First-principles data

With RPBE + transition-state theory with a kT/h prefactor, we obtain for a regular Si–O bond in the interfacial region of HfO2 on Si(001) (0.4 Å into the Si from interface 1, the upper (001) face of Si against HfO2, total charge 0, reaction: among the atoms of Si-O + HF, a step that breaks Si-O, Hf-O, O-Hf, O-H, Hf-F, Hf-O, O-Hf, Hf-O and Hf-F and forms Si-F, O-H, O-Hf, O-Hf, Hf-O, Hf-O and O-Hf) (remark: one path at one site in one model; a more direct path may be much lower; may include a change elsewhere in the stack; not checked against measurements) an order of magnitude, log10(k/s⁻¹), of the forward rate with zero-point vibrational energy correction at 125 °C of -13.6 and an order of magnitude, log10(k/s⁻¹), of the forward rate with zero-point vibrational energy correction at 400 °C of -2.5. With HSE06 + transition-state theory with a kT/h prefactor, we obtain for an interfacial As dangling bond (two Ga and one As back-bond) in Al2O3 on As-terminated GaAs(001) (1.6 Å into the GaAs from interface 2, the lower As-terminated (001) face of GaAs against Al2O3, total charge 0, reaction: As-H → H in one of that atom's back bonds) (remark: one path at one site in one model; the bonds that change differ from those named; the reactants have a lower arrangement; not checked against measurements) an order of magnitude, log10(k/s⁻¹), of the forward rate with zero-point vibrational energy correction at 125 °C of 6.3 and an order of magnitude, log10(k/s⁻¹), of the forward rate with zero-point vibrational energy correction at 400 °C of 9.2. Calculations on an O vacancy near the interface of SiO2 on Si-strained Si0.5Ge0.5(001) (0.9 Å into the Si0.5Ge0.5 from interface 1, total charge 0, reaction: among the atoms of Si-Si + NH3, a step that breaks N-H and forms Si-H) with HISS + transition-state theory with a kT/h prefactor (remark: one path at one site in one model; a more direct path may be much lower; not checked against measurements) yield an order of magnitude, log10(k/s⁻¹), of the forward rate with zero-point vibrational energy correction at 125 °C of 10.3, an order of magnitude, log10(k/s⁻¹), of the forward rate with zero-point vibrational energy correction at 400 °C of 11.6, a log10 of the backward rate constant in s⁻¹, including ZPE correction, at 125 °C of 1.4 and a log10 of the backward rate constant in s⁻¹, including ZPE correction, at 400 °C of 6.3. With r2SCAN+rVV10 + transition-state theory with a kT/h prefactor, we obtain for an O vacancy near the interface of SiO2 on the polar faces of 4H-SiC (3.5 Å into the amorphous SiO2 from interface 1, the Si face, (0001), of 4H-SiC against SiO2, total charge 0, reaction: Si-Si + NH3 → Si-NH2 + H-Si) (remark: one path at one site in one model; the bonds that change differ from those named; more than one step, with one saddle converged; not checked against measurements) an order of magnitude, log10(k/s⁻¹), of the forward rate with zero-point vibrational energy correction at 125 °C of -34.6, an order of magnitude, log10(k/s⁻¹), of the forward rate with zero-point vibrational energy correction at 400 °C of -15.0, a log10 of the backward rate constant in s⁻¹, including ZPE correction, at 125 °C of -41.0 and a log10 of the backward rate constant in s⁻¹, including ZPE correction, at 400 °C of -18.8. Calculations on an O vacancy near the interface of monoclinic-phase HfO2(001) on an amorphous SiO2 layer (2.2 Å into the amorphous SiO2 from interface 1, total charge 0, reaction: among the atoms of Si-Si + HCl, a step that breaks Si-Si and Cl-H and forms Hf-Cl, Hf-O, Si-Cl, Si-O and Si-H) with r2SCAN+rVV10 + transition-state theory with a kT/h prefactor (remark: one path at one site in one model; a more direct path may be much lower; HSE06 and r2SCAN have different tops; r2SCAN's zero-point terms may not suit the hybrids; not checked against measurements) yield an order of magnitude, log10(k/s⁻¹), of the forward rate with zero-point vibrational energy correction at 125 °C of -2.7, an order of magnitude, log10(k/s⁻¹), of the forward rate with zero-point vibrational energy correction at 400 °C of 3.9, a log10 of the backward rate constant in s⁻¹, including ZPE correction, at 125 °C of -30.2 and a log10 of the backward rate constant in s⁻¹, including ZPE correction, at 400 °C of -12.3. Calculations on a N3≡Ga• dangling bond near the SiO2/GaN polar-face interfaces (0.7 Å into the GaN from interface 1, the Ga face, (0001), of GaN against SiO2, total charge 0, reaction: among the atoms of Ga-H + NH3, a step that breaks Ga-H and N-H and forms Ga-N and H-H) with r2SCAN + transition-state theory with a kT/h prefactor (remark: one path at one site in one model; a more direct path may be much lower; not checked against measurements) yield an order of magnitude, log10(k/s⁻¹), of the forward rate with zero-point vibrational energy correction at 125 °C of -5.5, an order of magnitude, log10(k/s⁻¹), of the forward rate with zero-point vibrational energy correction at 400 °C of 2.2, a log10 of the backward rate constant in s⁻¹, including ZPE correction, at 125 °C of 8.4 and a log10 of the backward rate constant in s⁻¹, including ZPE correction, at 400 °C of 10.5. Calculations on a Si dangling bond (backed by two Si and one O) near the interface of HfSiO4 on Si(001) (0.6 Å into the Si from interface 2, the lower (001) face of Si against HfSiO4, total charge 0, reaction: Si-H → bare Si + H on a nearby anion) with RPBE + transition-state theory with a kT/h prefactor (remark: one path at one site in one model; the same calculation in HSE06 missed its lab check) yield an order of magnitude, log10(k/s⁻¹), of the forward rate with zero-point vibrational energy correction at 125 °C of -16.4, an order of magnitude, log10(k/s⁻¹), of the forward rate with zero-point vibrational energy correction at 400 °C of -4.2, a log10 of the backward rate constant in s⁻¹, including ZPE correction, at 125 °C of 7.3 and a log10 of the backward rate constant in s⁻¹, including ZPE correction, at 400 °C of 9.8. With HSE06 + transition-state theory with a kT/h prefactor, we obtain for Ge dangling bond back-bonded to two Ge and one O near the Al2O3/Ge(001) interface (0.3 Å into the Ge from interface 2, the lower (001) face of Ge against Al2O3, total charge 0, reaction: Ge-H → H in one of that atom's back bonds) (remark: one path at one site in one model; the bonds that change differ from those named; not checked against measurements) an order of magnitude, log10(k/s⁻¹), of the forward rate with zero-point vibrational energy correction at 125 °C of 0.1 and an order of magnitude, log10(k/s⁻¹), of the forward rate with zero-point vibrational energy correction at 400 °C of 5.5.